Crystal  Symmetry  System  Functional  Atomic volume [A^3/atom]
Y₂ScInN₄  P4/mmm, no. 123  ε_biax = -1.5% in the (001) plane  DFT (PBEsol)  12.9